Calculated properties

one Pt atom on free-standing monolayer 1H-MoS2 with Re in place of one Mo by RPBE on r2SCAN+rVV10 geometries (remark: the same calculation in r2SCAN+rVV10 missed its lab check; a lower state that displaces an atom of the sheet isn't counted) => binding energy (at its deepest site, against the free atom, positive if bound) 2.19 eV, energy relative to an adatom on the pristine sheet (at its deepest site) -0.05 eV
pseudomorphic Zn on Pd(111), 1 monolayer by r2SCAN+rVV10 (remark: the slab's magnetism may be an artefact) => work function 4.55 eV, shortest distance from the first layer to substrate Pd 2.58 Å, Bader charge per atom of the first layer 0.21 e, magnitude of the top layer's Hirshfeld spin moment per atom 0.00 μB
gaseous Hf(MeCp)2⁻, quartet, anion of: bis(methylcyclopentadienyl)hafnium by ωB97X-D3(BJ) (remark: more diffuse functions might bind the anion more) => shortest Hf-C distance (center to ligand) 2.433 Å, longest Hf-C distance (center to ligand) 2.494 Å, MeCp-Hf-MeCp angle 145 degrees
Mo(HN(CH3)2)N adsorbed on Mo/N-terminated β-Mo2N(001) by optB88-vdW//rev-vdW-DF2 (remark: the same calculation in rev-vdW-DF2 missed its lab check; the program warned about an electronic state) => formation energy (against Mo(s), CH4(g), NH3(g) and H2(g)) 1.25 eV
hydrolysis in aqueous acid (H3O⁺) of the phosphorus–oxygen bond of PO(OH)2-OSi(OH)3 (a cluster representing phosphorus-doped silica glass), 3 further explicit waters, etchant at 1 mol/L, associative path by ωB97M-V/C-PCM//B3LYP-D4 (remark: this method missed its lab check; the change with temperature is unreliable; probably too high, as the hydronium must stay beside the bond) => log10 of the Eyring rate per bond in s⁻¹ (80 °C, 1 mol/L of etchant) -6.8, log10 of the Eyring rate per bond in s⁻¹ (160 °C, 1 mol/L of etchant) -5.3
AlN, point defect Co_Al, in its lowest form at each charge by r2SCAN (remark: not checked against measurements) => lowest principal value of the elastic dipole (positive if it expands the crystal) (charge -1, Fermi level at the valence band top) -1.1 eV, middle principal value of the elastic dipole (positive if it expands the crystal) (charge -1, Fermi level at the valence band top) 8.4 eV, highest principal value of the elastic dipole (positive if it expands the crystal) (charge -1, Fermi level at the valence band top) 8.4 eV
GaN, Mn_Ga–v_Ga complex, net spin 3 μB at charge -2 and 4 μB at charge -3 by HISS (remark: a lower electronic state was found; from an extrapolated curve; such barriers missed their lab check, and real ones can be far lower) => classical capture barrier from the configuration-coordinate curves (hole capture at charge -3) 1.10 eV
wurtzite AlN co-doped with Mg (16.7% of cation sites) and Ta (8.33% of cation sites), (0001) film at -3% biaxial strain, one quasi-random Al36Mg8Ta4N48 cell by LDA (remark: not checked against measurements) => lattice constant a 3.068 Å, lattice constant c 5.104 Å
low-density a-InGaZnO4 model with ρ = 5.24 g·cm⁻³, O atom (of a hydroxyl; neighbours In at 2.14 Å (which has 6 O), In at 2.17 Å (5 O); H at 0.967 Å; 0.97 Å from the defect) at interstitial H (charge +1; as a hydroxyl; nearest metals In at 2.6 Å, In at 2.7 Å, Ga at 3.0 Å, Ga at 3.1 Å and Zn at 3.1 Å), 1 eV broadening, energy scale calibrated to ZnO's measured peak by LAK with a full core hole on r2SCAN geometries (remark: not checked against measurements; a learned potential made the glass) => peak cross-section of the O K-edge absorption (1st of 4 peaks) 1.21 Mb, peak cross-section of the O K-edge absorption (2nd of 4 peaks) 0.83 Mb, peak cross-section of the O K-edge absorption (3rd of 4 peaks) 0.58 Mb, peak cross-section of the O K-edge absorption (4th of 4 peaks) 0.38 Mb
native-oxide model for ruthenium consisting of a disordered RuO2 layer on Ru(0001) with 3.8 OH per square nanometre, pyridine adsorbed, 1.57 nm² cell by r2SCAN+rVV10 (remark: includes a rearrangement of the surface; one patch of a glass that a learned potential made) => change in the cell's dipole moment on adsorption (positive if its positive end points outward) 0.86 e Å, change in work function on adsorption -0.98 eV, zero-point correction to the adsorption energy 0.07 eV, harmonic entropy of adsorption (250 °C, 1 bar) -174 J/(mol K)
gaseous AsCl2(NCO), name: dichloro(isocyanato)arsine by r2SCAN-D4//ωB97X-D3(BJ) (remark: not checked against measurements; an electronic state is unsure) => vertical electron affinity 0.28 eV
bare W(110), O atom (bonded to 3 W of the surface; one of 2 alike) of reacted O2 (split into 2 × O (on W)), coverage 0.88 per nm² by RPBE ΔSCF on r2SCAN+rVV10 geometries (remark: not checked against measurements; other products may be lower) => core-level O 1s binding-energy shift (relative to O bonded to 2 H in gaseous H2O, after adding the adsorbate-free surface's work function) -4.63 eV
(101)-oriented alpha-cristobalite SiO2 with a silanol number of 4.9 OH/nm2 (all single silanols), reaction O-H* + GeCl4 → O-GeCl3* + HCl (first ligand exchange), 1.63 nm² cell by transition-state theory on HSE06-D3(BJ)//r2SCAN+rVV10 with a ωB97M-V cluster correction (remark: r2SCAN+rVV10 missed its lab check on barriers; a higher saddle may lie on the way) => log10 of the rate constant of crossing the barrier in s⁻¹ (from the adsorbed state, 300 °C) 4.4, log10 of the rate constant of crossing the barrier in s⁻¹ (from the adsorbed state, 400 °C) 5.5
amorphous In-Ga-Zn oxide (In:Ga:Zn = 2:1:3), Ga atom (bonded to 4 O; to 5 O without the defect; 2.27 Å from the defect) at an O vacancy (charge +2; the missing O was bonded to 2 In, 1 Ga and 1 Zn; nearest metals In at 2.2 Å, Ga at 2.3 Å, In at 2.3 Å, Zn at 2.9 Å and Zn at 3.4 Å) by LAK on r2SCAN geometries (remark: such values missed their lab check; a learned potential made the glass; includes a lasting rearrangement of the glass; the sign means little, as η is near 1) => quadrupole coupling C_Q of ⁷¹Ga -12.1 MHz
gas-phase reaction AlH2Cl → AlH + HCl by ωB97M-V//PBE0-D3(BJ) (remark: not checked against measurements) => activation enthalpy at 298 K (one step) 299.9 kJ/mol, Gibbs energy of activation at 298 K and 1 bar (one step) 296 kJ/mol, Gibbs energy of activation at 500 K and 1 bar (one step) 294 kJ/mol, Gibbs energy of activation at 700 K and 1 bar (one step) 292 kJ/mol
freestanding HfO2 membrane with (101) faces and 6 cation layers, derived from the tetragonal P42/nmc polymorph, indexed on a 3.6 × 3.6 × 5.2 Å cell, bare, doped with 1 Ti for Hf per 45 Å² cell, dopants in the second cation layer by r2SCAN+rVV10 (remark: not checked against measurements; the doped film is only metastable) => mean effective coordination number of Ti 4.8, mean bond length of Ti 1.931 Å, mean Bader charge of Ti 2.33 e, mean change in the bond vectors far from the dopants 0.01 Å
cuprite (Cu2O), point defect N_O, in its lowest form at each charge by r2SCAN (remark: not checked against measurements) => relaxation volume (charge 0) -1.4 Å³
β-Si3N4(0001) with 6.0 OH and 6.0 NH per nm², reaction O-H* + Ru(tmm)(CO)3 → O-Ru(CO)3(tmm·H)* (Ru(tmm)(CO)3 = tricarbonyl(trimethylenemethane)ruthenium) at a full inhibitor layer of bis(dimethylamino)dimethylsilane (bound by SiMe2(NMe2)2 + H* → SiC4H12N* + C2H7N; 2.0 per nm²), 1.50 nm² cell by r2SCAN+rVV10 (remark: not checked against measurements; a structure isn't fully relaxed; from a constrained structure, not a true saddle; the slab has a lower form) => transition-state energy (relative to the separated reactants) 3.63 eV, activation barrier (from the adsorbed state) 4.00 eV, shift of the transition-state energy by the inhibitor (inhibited less uninhibited surface, each at its best site) 2.79 eV
free-standing HfO2 slab (parent phase: monoclinic P21/c, orientation: (100), cation layers: 6), in-plane lattice relaxed, with areas as cut, bare by one-shot HSE06 on r2SCAN+rVV10 orbitals and geometries (remark: not checked against measurements; the k-mesh can miss a band edge) => electron affinity (from the bulk band edge, mean of both faces) 2.92 eV
the gas-phase reaction SrCp2 + HF → SrCpF + CpH by r2SCAN-D4//PBE0-D3(BJ) (remark: not checked against measurements; the saddle lies below the separated products; the reactants first form a complex; the barrier from the reactants' complex may be much higher) => activation enthalpy at 298 K (one step, from separated reactants) -59.1 kJ/mol
near-interfacial O_i defect in an a-HfO2/a-In3GaZn2O8 stack, 5.9 Å into the amorphous HfO2 from interface 1, bonded to 2 Hf + 1 O at charge +2, bonded to 3 Hf at charge -2 by HSE06 (remark: one site in one model; the defect moves or rebonds away from this site) => net spin moment (charge state -2) 0.00 μB, length of the O atom's shortest bond, to Hf (charge state -2) 2.035 Å, intrinsic atomic orbital (IAO) charge of the O atom (charge state -2) -0.79 e
alpha-Al2O3 (R-3c), point defect Be_Al, charge +3, Be relaxed off the site, no free-carrier scattering, 1e20 defects/cm³ by r2SCAN + T-matrix and Boltzmann transport (remark: this method missed its lab check on dopants that give free carriers; the defect's scattering is probably a little low) => mean phonon-defect scattering rate from the force-constant change alone (2 THz) 1.6 ns⁻¹, mean phonon-defect scattering rate from the force-constant change alone (3 THz) 9.3 ns⁻¹, mean phonon-defect scattering rate from the force-constant change alone (4 THz) 51 ns⁻¹, mean phonon-defect scattering rate from the force-constant change alone (6 THz) 160 ns⁻¹, mean phonon-defect scattering rate from the force-constant change alone (8 THz) 220 ns⁻¹, mean phonon-defect scattering rate from the force-constant change alone (12 THz) 230 ns⁻¹
electron-impact cracking of TiF4(C2H4) gas to TiF4⁺ + C2H4 + 2e⁻ by ωB97M-V//ωB97X-D3(BJ) (remark: not checked against measurements) => thermochemical threshold energy at 0 K 14.53 eV
CCHCHCCHCO* fragmentation step giving CHCCHCHC* + CO* on an Ir(111) slab by harmonic transition-state theory on r2SCAN+rVV10//rev-vdW-DF2 (remark: the same calculation in rev-vdW-DF2 missed its lab check on barriers) => log10 of the forward rate constant in s⁻¹ (200 °C) 7.8, log10 of the forward rate constant in s⁻¹ (300 °C) 8.9, log10 of the forward rate constant in s⁻¹ (400 °C) 9.6, log10 of the backward rate constant in s⁻¹ (300 °C, per site at unit coverages) -0.8
the reaction Al(N(CH3)2)2Cl* → Al(N(CH3)2)Cl* + N(CH3)2* on Al/Sc-terminated Al3Sc(111) by harmonic transition-state theory on rev-vdW-DF2 (remark: this method missed its lab check on barriers) => log10 of the forward rate constant in s⁻¹ (200 °C) 6.7, log10 of the forward rate constant in s⁻¹ (300 °C) 7.8, log10 of the forward rate constant in s⁻¹ (400 °C) 8.6, log10 of the backward rate constant in s⁻¹ (300 °C, per site at unit coverages) 7.8, log10 of the reaction probability per collision from the gas (300 °C) 0.0
monoclinic ZrO2 (P2_1/c), point defect Te_O, on the O site with 4 Zr neighbours at a mean 2.21 Å, net spin 1 μB at charge +5 and 0 μB at charge +4, in a metastable form at charge +5 by HSE06 (remark: it has rearranged away from the named sites; one charge is never the lowest (negative U); an unsure charge correction) => transition level above valence band (+5/+4) 0.85 eV, transition level below conduction band (+5/+4) 4.44 eV
TiO2 in the rutile structure, (110) film strained 25% of the way to the lattice of MoO2, space group Imma, the ideal rutile cell's axes a ≤ b by PBEsol on r2SCAN+rVV10 geometries (remark: not checked against measurements) => mean Born effective charge of Ti along a 6.05 e, mean Born effective charge of Ti along b 6.05 e, mean Born effective charge of Ti along c 7.62 e, mean Born effective charge of O along a -3.02 e, mean Born effective charge of O along b -3.02 e, mean Born effective charge of O along c -3.81 e
gas-phase dissociation InH(NEtMe)⁺ → In(NEtMe) + H⁺ by ωB97M-V//ωB97X-D3(BJ) (remark: not checked against measurements) => dissociation energy at 0 K 8.34 eV
freestanding Hf0.5Zr0.5O2 membrane with (001) faces and 6 cation layers, derived from the tetragonal P42/nmc polymorph, indexed on a 3.6 × 3.6 × 5.2 Å cell, Hf and Zr in alternate planes, with 1 HF taken up on each face per 26 Å² cell by r2SCAN+rVV10 (remark: not checked against measurements; the film left that phase as it relaxed, and what it became depends on the search; sensitive to the arrangement of H; the k-mesh can miss a band edge) => ionisation energy (mean of both faces) 7.98 eV, electron affinity (mean of both faces) 3.41 eV, calculated band gap (counting any surface states) 4.57 eV
bare Rh(111), O atom (bonded to 3 Rh of the surface) of reacted N2O (split into N2 (on Rh) and O (on Rh)), coverage 1.01 per nm² by r2SCAN ΔSCF on r2SCAN+rVV10 geometries (remark: not checked against measurements; other products may be lower) => core-level O 1s binding-energy shift (relative to O bonded to N in gaseous N2O, after adding the adsorbate-free surface's work function) -6.89 eV, initial-state part of the O 1s shift (relative to O bonded to N in gaseous N2O, after adding the adsorbate-free surface's work function) -0.98 eV, final-state (screening) part of the O 1s shift (relative to O bonded to N in gaseous N2O, after adding the adsorbate-free surface's work function) -5.91 eV
Co substituting for Si at the Σ3 (112)[1-10] symmetric tilt grain boundary in fluorite CoSi2, 2.89 solute atoms per nm² by LDA + Landauer transport (remark: the same calculation in r2SCAN missed its lab check on pure metals' clean boundaries; what a magnetic solute adds depends strongly on the functional; the functionals differ on the solute's moment; may not be converged; its magnetic state is unsure) => specific resistance of one spin channel alone (spin up) 4.07 fΩ m², specific resistance of one spin channel alone (spin down) 4.07 fΩ m²
aqueous equilibrium [WO4]²⁻ + H3PO4 + H2O ⇌ [WO2(HPO4)(OH)2(H2O)]²⁻, ligand, in any protonation state: phosphate by ωB97M-V/SMD//B3LYP-D4 with no outer waters (remark: not checked against measurements, and ωB97M-V/SMD's mean absolute error on binding constants is 8.1 log units) => log10 of the equilibrium constant at 25 °C 9.4, standard Gibbs energy of reaction at 25 °C -53.6 kJ/mol